DFT results

transition-state theory on optB88-vdW//r2SCAN+rVV10 (no better than guessing on published processes) run on clean TiN(100) versus amorphous SiO2 with a surface OH density of 4.1 per nm², initial uptake of MoOCl4 after the inhibitor butanethiol (100 Pa; a full layer wherever it stays), precursor partial pressure 10 Pa (remark: r2SCAN+rVV10 missed its lab check on sticking probabilities; first steps on ideal surfaces, not a film's selectivity; one patch of a glass that a learned potential made; the limits are for a further step that takes 1 s or no time; the slab has a lower form; this approach missed its lab check on selectivity; uptake on TiN(100) is rough) finished: lower limit of log10 of the uptake rate on TiN(100) over that on SiO2 at 250 °C = -20.0, lower limit of log10 of the uptake rate on TiN(100) over that on SiO2 at 400 °C = -18.4, lower limit of log10 of the uptake rate on TiN(100) over that on SiO2 at 550 °C = -17.5, upper limit of log10 of the uptake rate on TiN(100) over that on SiO2 at 250 °C = -14.4, upper limit of log10 of the uptake rate on TiN(100) over that on SiO2 at 400 °C = -11.5, upper limit of log10 of the uptake rate on TiN(100) over that on SiO2 at 550 °C = -9.5
optB88-vdW//rev-vdW-DF2 run on loss of one H atom from adsorbed Rh(CH2CHCHCH2) to the Rh(211) surface, leaving Rh(CH2CHCCH2)* and H* (remark: this method puts whole depositions too far uphill) finished: ΔE_r (each adsorbed species calculated separately) = 0.21 eV
r2SCAN-D4/SMD//B3LYP-D4 with no outer waters and a literature proton hydration energy run on aqueous half-reaction [RuOF4(HF)] + 2 e⁻ ⇌ [RuF5(OH)]²⁻ (remark: the same calculation in ωB97M-V/SMD missed its lab check; the method's mean absolute error on like measurements is 0.26 V) finished: standard reduction potential vs. SHE = 1.62 V
ωB97M-V//ωB97X-D3(BJ) run on gas-phase ligand-exchange reaction InF3 + SiH2Cl2 → InClF2 + SiH2ClF (remark: not checked against measurements) finished: H(products) − H(reactants) at 298 K = -105.3 kJ mol⁻¹, ΔG_r at 1 bar and 100 °C = -109.7 kJ mol⁻¹, ΔG_r at 1 bar and 200 °C = -110.7 kJ mol⁻¹, ΔG_r at 1 bar and 300 °C = -111.8 kJ mol⁻¹, ΔG_r at 1 bar and 400 °C = -112.7 kJ mol⁻¹
ωB97M-V/C-PCM//B3LYP-D4 run on the aqueous cleavage of the Si-Si bond of Si(OSiH3)(SiH3)(OH)-SiH3 (a cluster model of silicon with oxygen) by HF2⁻, 3 further explicit waters, etchant at 1 mol/L, associative path (remark: this method missed its lab check) finished: ΔG_PC relative to isolated reactants (T = 25 °C) = -121.4 kJ mol⁻¹
HSE06 (partly with r2SCAN force constants) + T-matrix and Boltzmann transport run on wurtzite aluminium nitride, Al-site Cd, -1 charge state, 1 × 10²⁰ defects per cm³, excluding scattering by free carriers, isotropic average (remark: the same calculation in r2SCAN missed its lab check on dopants that give free carriers; the defect's scattering is probably a little low; from a small supercell, whose images affect the defect strongly) finished: lattice thermal conductivity at 300 K with defect scattering from force-constant changes only = 212 W/(m K)
HSE06 run on β-carborundum, Si-site Cr (remark: less sure for a partly filled d or f shell; this method missed its lab check) finished: charge-state transition level (1+/0) referenced to the VBM = 0.15 eV, charge-state transition level (1+/0) under the CBM = 2.08 eV; vs experiment: SiC (4H, P63mc): defect level below the conduction band = 0.18 eV (for Cr, donor); SiC (6H, P63mc): defect level below the conduction band = 0.54 eV (for Cr, donor)
transition-state theory on rev-vdW-DF2//r2SCAN+rVV10 run on a-SiO2 with a surface OH coverage of 4.1 per nm², reaction Si(OH)(OtBu)3 → C12H27O4Si* + H* (by O-H scission, opening one of the surface's Si-O bonds; Si(OH)(OtBu)3 = tris(tert-butoxy)(hydroxy)silane), 1.45 nm² surface unit cell, gas-phase pressure of 10 Pa (remark: this method missed its lab check on sticking probabilities; one patch of a glass that a learned potential made; the slab has a lower form) finished: Arrhenius activation energy of the surface reaction starting from the adsorbed state at 250 °C = 1.18 eV, log10[k(250 °C)/s⁻¹] for the adsorbed precursor state reacting = 1.2, log10 of the rate constant of the reverse reaction in s⁻¹ at 250 °C = 2.6, log10(forward TOF / s⁻¹) at 250 °C, without the back reaction = -1.4
r2SCAN run on Pca2₁ HfO2 with 3.12% Sr on cation sites, compensated by vacancies on 1.56% of O sites, lattice-matched to the polar phase's (001) plane under +3% biaxial strain, own minimum-energy orientation, cation disorder from a single Hf31SrO63 SQS (remark: not checked against measurements) finished: short lattice constant of the pseudocubic cell = 4.971 Å, median of the three pseudocubic lattice parameters = 5.186 Å, largest pseudocubic lattice parameter = 5.417 Å
HSE06 on r2SCAN geometries run on amorphous InGaZnO_x (In/Ga/Zn molar ratio 4/2/3), O atom (bonded to 1 In, 1 Ga and 1 Zn; 3.23 Å from the defect) at an O vacancy holding one H (charge -1; as H on metal; the missing O was bonded to 1 In, 1 Ga and 2 Zn; nearest metals Zn at 1.6 Å, In at 2.0 Å, In at 2.2 Å, Zn at 2.3 Å and Ga at 3.0 Å) (remark: such values missed their lab check; a learned potential made the glass; it may ionize in a larger cell; metals trap two of the electrons, and in HSE06 such forms are almost never as stable as charge +1) finished: oxygen-17 quadrupolar coupling C_Q = 6.06 MHz
rev-vdW-DF2 on r2SCAN+rVV10 geometries run on one Ni adatom on freestanding intact graphene with the in-plane lattice expanded by 6% biaxially (remark: the same calculation in r2SCAN+rVV10 missed its lab check) finished: E_ads at the most favorable site, referenced to the isolated atom, positive for binding = 2.15 eV, penetration transition-state energy vs. free atom = 0.98 eV
PBEsol run on Hg (P6/mmm), r2SCAN structure (remark: the lattice has imaginary phonons at 295 K in one or more functionals) finished: (ρ₀λ)_a, constant mean free path = 24.9 ×10⁻¹⁶ Ω m², product of bulk resistivity and electron mean free path for current along c, with constant mean free path = 35.3 ×10⁻¹⁶ Ω m², resistivity times electron mean free path (same λ for all states, from the directional mean of the conductivity) = 27.6 ×10⁻¹⁶ Ω m²
CCSD(T)//ωB97X-D3(BJ) run on the gas-phase dissociation TaO(NH2)2 → TaO(NH2) + NH2 (remark: not checked against measurements) finished: ΔE_diss(0 K) = 4.50 eV
ωB97M-V/SMD//B3LYP-D4 with 12 explicit outer waters and a learned potential's vibrations run on the aqueous conversion of [Zr(NH2O)(OH)(H2O)5]²⁺ (dodecahedral, singlet, ligand bound by 1 O on N and 1 amine N) to [Zr(NH2O)(OH)(H2O)4]²⁺ (pentagonal bipyramidal, singlet, ligand bound by 1 O on N and 1 amine N), balanced by liquid water; ligand, in any protonation state: hydroxylamine (remark: not checked against measurements; unsure by about 10 kJ/mol) finished: ΔG⦵ at 25 °C = 10.0 kJ mol⁻¹
LDA run on ZrO2 in the antipolar Pbca structure with a cation-site Sn doping level of 37.5%, stress-free, Zr20Sn12O64 SQS supercell, one configuration (remark: not checked against measurements) finished: short lattice constant of the pseudocubic cell = 4.983 Å, median of the three pseudocubic lattice parameters = 5.034 Å, largest pseudocubic lattice parameter = 5.191 Å
optB88-vdW//rev-vdW-DF2 run on alpha-aluminum(III) oxide (remark: not checked against measurements) finished: harmonic formation enthalpy at 298 K relative to solid Al and gaseous O2 at 1 bar = -3.313 eV atom⁻¹
PBEsol on HSE06 geometries run on β-trisilicon tetranitride, Si-site C, charge +1, spin 1/2, about Cs symmetry, nucleus: Si with 4 N at 1.73 to 1.75 Å, 3.34 Å from the atom with the most spin, mean of 2 alike finished: atomic spin population (Voronoi partitioning) = 0.001 electrons
r2SCAN run on hafnium zirconate (P-1), O-site As, ordered alloy, 2i site coordinated by 1 Hf, 2 Zr and 1 O, mean distance 2.20 Å finished: nearest-neighbor As-O distance (charge state +5) = 1.78 Å, off-center displacement of As (charge state +5) = 1.90 Å, nearest-neighbor As-O distance (charge state +3) = 1.83 Å, off-center displacement of As (charge state +3) = 1.33 Å, nearest-neighbor As-O distance (charge state +1) = 2.00 Å, off-center displacement of As (charge state +1) = 1.35 Å
ωB97M-V//r2SCAN+rVV10 run on InMe3 adsorbed on hydroxylated monoclinic HfO2(001), with 7.6 bridging OH per nm², molecular adsorption, coverage 0.95 nm⁻² (remark: not checked against measurements) finished: adsorbate binding energy E_b (more negative = stronger binding) = -1.24 eV
r2SCAN+rVV10//rev-vdW-DF2 run on the reaction cyclo[C(CCH)CCHCHCH]* → cyclo[C(C)CCHCHCH]* + CH* on Ni/Si-terminated NiSi(111) (remark: not checked against measurements; the surface itself rearranges) finished: ΔE_r (each adsorbed species calculated separately) = 0.11 eV
ωB97M-V/SMD//B3LYP-D4 with no outer waters run on [Fe(NH2OH)(OH)(H2O)4]⁺ in aqueous solution, octahedral, quintet, ligand bound by 1 amine N, protonated at O on N; ligand, in any protonation state: hydroxylamine finished: WBI(Fe–N_amine) = 0.17, Wiberg bond index (WBI) between Fe and the hydroxo ligand = 0.32, lowest Wiberg index between iron and an aqua ligand = 0.13, highest Wiberg bond index (WBI) between Fe and a coordinated water molecule = 0.14
PBE0-D3(BJ)//ωB97X-D3(BJ) run on gas-phase ligand-exchange reaction RhCl(CO)2 + BH3 → RhH(CO)2 + BH2Cl (remark: not checked against measurements) finished: H(products) − H(reactants) at 298 K = -16.6 kJ mol⁻¹
rev-vdW-DF2 run on the reaction PO* → O* + P* on Ir(211) (remark: not checked against measurements) finished: ΔE_r (each adsorbed species calculated separately) = -0.44 eV
r2SCAN+rVV10 on rescaled rev-vdW-DF2 geometries run on one F atom filling a single Mo vacancy 2.4 Å beneath the Si-terminated (110) facet of Mo3Si (remark: the same calculation in rev-vdW-DF2 missed its lab check on pure metals) finished: substitution energy ΔE_sub (F source: HF gas minus 0.5 H2, Mo sink: solid Mo) = 3.26 eV, seg. energy (ref. like site at depth 4.1 Å, negative favors this site) = -0.23 eV
HSE06 on r2SCAN geometries run on gallium mononitride (P6_3mc), single N vacancy at a mixed ⟨c+a⟩ TD, 1/3⟨11-23⟩(1-100) slip system, dislocation line along [0001], lowest-energy core configuration found, 1 defect per 10.4 Å of dislocation length (remark: not checked against measurements) finished: ground-state charge of the core-segregated defect with E_F at the middle of the band gap = 1 e, ground-state charge of the defect in bulk material away from the dislocation, E_F at the middle of the band gap = 1 e, (+3/+1) transition level above the bulk valence band maximum for the defect at the dislocation core = 1.06 eV, (+1/-1) transition level above the bulk valence band maximum for the defect at the dislocation core = 2.46 eV, charge transition level ε(+3/+1) in the bulk, relative to the VBM = 0.42 eV, charge transition level ε(+1/0) in the bulk, relative to the VBM = 3.10 eV
r2SCAN+rVV10 run on cation-anion co-doped m-ZrO2 (P21/c), Gd on 3.12% of cation sites, F on 1.56% of anion sites, stress-free, Zr31GdO63F SQS supercell, one configuration (remark: not checked against measurements) finished: average ion-clamped dielectric constant ε_∞ = 4.84
binary-encounter-Bethe (BEB) theory on Hartree-Fock orbitals with an ωB97M-V threshold run on gaseous CoCl(OH), name: chloro(hydroxo)cobalt (remark: not checked against measurements; Hartree-Fock's electronic state may differ from DFT's) finished: maximum of the total ionization cross section σ_ion(E) for electron collisions = 8.00 Å², electron energy at the ionization cross section maximum = 84 eV
PBEsol run on zinc blende GaN with Ca on 4.17% of the cation sites and Nb on 2.08% of the cation sites, stress-free, one quasi-random Ga45Ca2NbN48 cell (remark: not checked against measurements) finished: a lattice parameter = 4.535 Å
PBE0-D3(BJ)/SMD//B3LYP-D4 run on Si–O cleavage reaction of Si(OH)3-OH with HF2⁻ (solvent: water), plus 3 explicit H2O, etchant conc. 1 M, proceeding associatively (remark: this method missed its lab check) finished: Gibbs energy of activation at 25 °C taken as the largest increase from the reactants or any preceding minimum = 52.2 kJ mol⁻¹, log10 of the reaction rate per bond in 1/s from the Eyring equation at 25 °C with 1 M etchant = 3.6
PBEsol run on clean Si(111)-2×2 with adatoms, band of the Si-H stretch of SiH bonded to three Si (one mode per cell) at the reacting site after the step GeH4(g) → GeH3* + H* (at an adatom and the nearest rest atom (bare Si and bare Si)), in-plane cell area of 1.5 nm² (remark: not checked against measurements; the product may have lower forms) finished: IR band intensity per simulation cell (electric field along the surface normal) = 4.8 km/mol
r2SCAN + a Boltzmann size-effect model run on ThCr2Si2-type ScCo2Si2, monocrystalline with (110) top facet, current flow along [1-10], zero surface specularity (remark: not checked against measurements; its bulk resistivity comes from a calculation that missed its lab check) finished: resistivity at 295 K for a film thickness of 5 nm = 31.6 μΩ cm, resistivity at 295 K for a film thickness of 10 nm = 25.3 μΩ cm, resistivity at 295 K for a film thickness of 20 nm = 21.9 μΩ cm
HSE06-D3(BJ)//r2SCAN+rVV10 run on amorphous InGaZnO4 with 6.9 OH per nm², etch step *In + *OH + HF(g) + NH3(g) → *In-F + H2O(g) + NH3(g) (HF turning OH into H2O, with NH3 as the proton's relay, with its F going to In), 1.16 nm² cell (remark: not checked against measurements; a better way to the gas may need less; one patch of a glass that a learned potential made; other bonds change too; the surface is metastable, as it has a lower form) finished: ΔE_des for both gaseous products = 1.48 eV